Computed values

Crystal & Space group & Theory & Energy offset ΔE to the next same-spin valence band [eV] \\
\hline
Ba₂GdO₆Ru & Fm3̄m & DFT (r2SCAN) & 0.22 \\